[DFT-r2SCAN] CGeSi4 (Cm): formation enthalpy = 0.19 eV per atom